Simulation summary

PbSiC₂ (space group #156) was studied in DFT-PBEsol (remark: doubtful), where its static εr equals 14.9.